NaSi5Ge (Cmc21, #36) by MACE-MPA-0 (machine-learned potential) (remark: doubtful: it relaxed to a cell whose proportions differ from the given one's by over 8%) => vt (polycrystal) 3.363 km s⁻¹, Debye temperature (elastic) 412.3 K